Computed values

| Formula | Symmetry | Functional | Result |
|---|---|---|---|
| tetragonal Pt15ZnSn4 | P4/mmm | r2SCAN | closest Pt–Pt contact distance 2.75 Å; nearest-neighbour Pt–Zn distance 2.75 Å; nearest-neighbour Pt–Sn distance 2.80 Å |
| rhombohedral Sn2PSe | R-3m | r2SCAN | unscreened free-electron (Drude) plasma energy 5.94 eV; minimum unscreened ħω_p over polarizations 5.61 eV; ħω of the lowest plasmon 1.14 eV; transparency window width above the plasmon energy 0.08 eV; solar absorptance αs (opaque) 37 %; visible light transmission (VLT) through a 10 nm film 8 % |
| monoclinic Ir2SnP | P21/c | r2SCAN | absorption cross section per unit volume of a small sphere in water from 400 to 700 nm 10 μm²/μm³; absorption cross section per unit volume of a small sphere in water from 700 to 1350 nm 3.0 μm²/μm³ |
| rhombohedral GdAlO3 | R-3c | r2SCAN | n(Gd 5d) per atom summed over filled states 1.2; centre of gravity of the occupied Gd 5d states with respect to the top of the valence band -2.67 eV; n(Gd 4f) per atom summed over filled states 7.1; centre of gravity of the occupied Gd 4f states with respect to the top of the valence band -2.56 eV; n(Al 3p) per atom summed over filled states 0.6; centre of gravity of the occupied Al 3p states with respect to the top of the valence band -3.94 eV |
| monoclinic C12H11N2O8V | P21/m | r2SCAN+rVV10 | average volume per atom 10 Å^3/atom |
| hexagonal YSe | P63/mmc | r2SCAN | heat of formation -2.0 eV per atom |
| rhombohedral Ba7Ca2Mn3V2O20 | R-3m | r2SCAN+U shifted to the HSE06 gap | direct optical absorption onset E_onset at 1 μm⁻¹ 3.91 eV; calculated absorption onset energy minus bandgap 0.33 eV; direct optical absorption onset E_onset at 10 μm⁻¹ 4.50 eV; direct absorption coefficient at 589 nm 0.00 per μm; ideal solar cell efficiency for a 0.5 μm thick absorber with direct absorption only 0.1 % |
| PdSe | R3m | r2SCAN | plasma frequency ωp 3.54 eV; square root of the mean-square Fermi velocity 4.69 ×10⁵ m/s; bulk resistivity × electron mean free path 20.0 ×10⁻¹⁶ Ω m²; minimum plasma energy ħω_p 2.14 eV; highest plasma frequency ωp in any direction 5.34 eV; product of bulk resistivity and mean free path (ρ0λ) along the optimal axis 9.70 ×10⁻¹⁶ Ω m² |